First-principles data

compound & space group & case & method & remark & result \\
\hline
rutile GeO$_2$ & - & germanium-site vacancy (VGe), net spin 1 μB at charge -3 and 0 μB at charge -4 & DD-r²SCAN & - & transition level (-4/-3) above E$_v$ 2.75 eV; transition level (-4/-3) below E$_c$ 2.25 eV \\
Nb & Im-3m & Ir migration by the vacancy mechanism, on Nb's site, paired with a vacancy of Nb & r2SCAN & this method missed its lab check on differences between solutes & intrinsic diffusion activation energy (equilibrium vacancies) 4.52 eV; Q at fixed vacancy concentration 1.73 eV \\
a-InGaZnO (In:Ga:Zn = 4:1:1) & - & O atom (bonded to 2 In and 1 Zn at 2.01 to 2.06 Å), defect-free, quenched sample 6 & r2SCAN & such values missed their lab check; a learned potential made the glass; the sign means little, as η is near 1 & ¹⁷O C_Q -5.67 MHz; η$_Q$ 0.96 \\
3C-SiC & F$\bar{4}$3m & substitutional silver on the silicon site (AgSi), net spin 2 μB at charge +1 and 3 μB at charge 0 & HISS & such values missed their lab check & spectral width of the emission at T = 0 K (e⁻ capture, initial q = +1) 0.32 eV \\
ordered Hf$_{0.5}$Zr$_{0.5}$O$_2$ & P2$_1$ & substitutional tantalum on the zirconium site (TaZr), an ordered alloy, in the growth that favours it most, with chemical potentials relative to the elements of -0.09 eV for Ta and -2.66 eV for Zr & r²SCAN with HSE06 band edges & not checked against measurements & defect formation energy ΔH$_D$,q (q = -2, E$_F$ = E$_V$) 10.92 eV; defect formation energy ΔH$_D$,q (q = -3, E$_F$ = E$_V$) 15.89 eV \\
hydroxylated m-HfO$_2$(001) with 7.6 bridging OH per nm² & - & reaction O-H* + SiH2(NEt2)2 → O-SiH2(NEt2)* + HNEt2 (first ligand exchange), 1.06 nm² cell & rev-vdW-DF2//r²SCAN+rVV10 & not checked against measurements & E$_{ads}$ before reaction (negative = bound) -1.33 eV; reaction energy after byproduct desorption, relative to the separated reactants -0.73 eV; E$_{rxn}$ at the preferred site among those considered (non-interacting reactants to non-interacting products) -1.09 eV; reaction energy ΔE$_r$ before product desorption, referenced to the separated reactants -1.32 eV; desorption energy of the gas-phase product 0.59 eV \\
As vacancy in the interfacial region between Al$_2$O$_3$ and the Ga-terminated GaAs(001) substrate & - & 4.7 Å into the GaAs from interface 1, the upper cation-terminated (001) face of GaAs against Al2O3, at a site bonded to 4 Ga & HSE06 & one site in one model & total spin magnetization in charge state +3 0.00 μB; shortest Ga-Ga distance across the vacancy in charge state +3 4.79 Å \\
oxidative addition reaction CoCl$_2$ + CH$_3$OH → CoH(CH$_3$O)Cl$_2$ in the gas phase & - & - & r²SCAN-D4//ωB97X-D3(BJ) & the same calculation in ωB97M-V missed its lab check on transition metals' reaction enthalpies; a species has a lower, rearranged form; a species is a high-lying doublet, not what would really form & ΔH of reaction at 298 K 108.8 kJ mol⁻¹ \\
adsorbate-free Ir(111) & - & Cl atom (in Cl4W; bonded to W, and to Ir of the surface; one of 3 alike) of the adsorbed product of the step WCl5 → WCl4* + Cl*, coverage 0.98 per nm² & r²SCAN ΔSCF on r²SCAN+rVV10 geometries & not checked against measurements; the product may have lower forms & Cl 2p3/2 binding energy shift relative to Cl bonded to H in gas-phase HCl (work function of the adsorbate-free surface added) -3.27 eV; Cl 2p3/2 BE shift, initial-state part (adsorbate-free surface WF added, reference: Cl bonded to H in gas-phase HCl) 1.09 eV; electronic relaxation part of the work-function-corrected chlorine 2p3/2 XPS shift vs. Cl attached to H in HCl vapour (Φ of the adsorbate-free surface added) -4.36 eV \\
a-SiOC (9 at.% C, H-free, Si$_{42}$C$_{10}$O$_{64}$ supercell) & - & reaction Si-C + CH3OH → Si-OCH3 + H-C of one molecule with one Si-C bond, at one 2.05 Å bond picked for a low transition state, with the attacked Si bonded to 2 O and 2 C, and the leaving C to 4 Si at angles of 100°, 101° and 113° to the bond & transition-state theory on r²SCAN+rVV10 & not checked against measurements; the glass is a bond-switching model; may be several orders of magnitude too high; no tunnelling or back reaction & decadic logarithm of the rate coefficient in s⁻¹ for a molecule in the site neighbouring the bond at 25 °C -2.1; log₁₀ of the pseudo-first-order rate constant per bond in s⁻¹, in equilibrium with gas at 1 bar and 25 °C -2.1 \\
adsorbate-free Mo(110) & - & C atom (bonded to 2 H and O, and to 2 Mo of the surface) of intact adsorbed HCHO, coverage 0.89 per nm² & PBEsol ΔSCF on r²SCAN+rVV10 geometries & - & C 1s BE (vs. E$_F$, one-point calibration to experiment) 285.37 eV \\
hexafluoroacetylacetone (enol) adsorbed on hydroxylated wurtzite ZnO(0001), with 5.6 bridging OH per nm² & - & coverage 0.92 per nm², intact & r²SCAN+rVV10 & the slab has an unscreened polarization field; a bond of the surface opens & Bader charge on the adsorbate (net, positive for electron loss) -0.34 e; adsorption-induced vacuum level shift 1.72 eV \\
a-InGaZnO (In:Ga:Zn = 2:1:2) & - & Zn atom (bonded to 4 O; 3.45 Å from the defect) at interstitial H (charge -1; as a hydroxyl; nearest metals Zn at 2.6 Å, In at 2.6 Å, In at 2.9 Å, In at 2.9 Å and In at 3.0 Å) & r2SCAN & such values missed their lab check; a learned potential made the glass; it may ionize in a larger cell; metals trap two of the electrons, and in HSE06 such forms are almost never as stable as charge +1 & ⁶⁷Zn quadrupolar coupling constant C_Q 22.6 MHz; η$_Q$ 0.71 \\
α-cristobalite SiO2(101) with 4.9 single silanols per nm² & - & reaction O-AlMe(OiPr)* + N2H4 → O-Al(OiPr)(NHNH2)* + CH4 (co-reactant's ligand exchange; following O-H* + AlMe2(OiPr) → O-AlMe(OiPr)* + CH4; the grafted Al is bonded to one O and one OH of the surface), 1.63 nm² cell & transition-state theory on r²SCAN+rVV10 & this method missed its lab check on barriers & log10 of the reaction rate per free site (s⁻¹) from the gas phase at 1 Torr and 200 °C -3.5; log10 of the reaction rate per free site (s⁻¹) from the gas phase at 1 Torr and 300 °C -2.6; log10 of the reaction rate per free site (s⁻¹) from the gas phase at 1 Torr and 400 °C -2.0; log10(k$_f$/s⁻¹) at 100 °C starting from the adsorbed pre-reaction complex -5.6; log10(k$_f$/s⁻¹) at 200 °C starting from the adsorbed pre-reaction complex -1.7; log10(k$_f$/s⁻¹) at 300 °C starting from the adsorbed pre-reaction complex 0.8 \\
dangling bond on a silicon atom with two Si and one O nearest neighbors, in the vicinity of the HfO$_2$/Si(001) interface & - & 0.6 Å into the Si from interface 2, the lower (001) face of Si against HfO2, total charge 0, reaction: among the atoms of Si-F + H2O, a step that breaks Si-F, Hf-O, O-Hf, Hf-O and O-H and forms Si-O, O-Hf, O-H, Hf-F and Hf-O & r2SCAN & one path at one site in one model; an end point may not be fully relaxed; not checked against measurements & E(initial) w.r.t. isolated passivated site (q = 0) + gas-phase H$_2$O -1.05 eV \\
a-InGaO (In:Ga = 1:2) & - & Ga atom (neighbours O at 1.77, 1.78 and 1.78 Å; nearest metal Ga at 2.88 Å; 2.45 Å from the defect) at an O vacancy (charge +2; the missing O was bonded to 3 Ga; nearest metals Ga at 2.1 Å, Ga at 2.4 Å, Ga at 2.5 Å, In at 3.2 Å and Ga at 3.3 Å) & r2SCAN & not checked against measurements; a learned potential made the glass; without the cell's charged background, about 0.2 eV higher per unit of positive charge; with the core hole its sign may differ & initial-state chemical shift of the Ga 1s binding energy from its mean in the defect-free film 0.91 eV; ΔE$_B$(Ga 1s, initial state) with respect to the same site in the defect-free cell 0.85 eV \\